aqueous conversion of [WO(C7H4O3)(OH)2(H2O)] (distorted octahedral, singlet, ligand bound by 1 carboxyl O and 1 phenolic O) to [WO2(C7H5O3)(OH)] (square pyramidal, singlet, ligand bound by 1 carboxyl O and 1 phenolic O, protonated at carboxyl O), balanced by liquid water; ligand, in any protonation state: salicylate by ωB97M-V/SMD//B3LYP-D4 with no outer waters (remark: not checked against measurements) => ΔG°(25 °C) 7.4 kJ mol⁻¹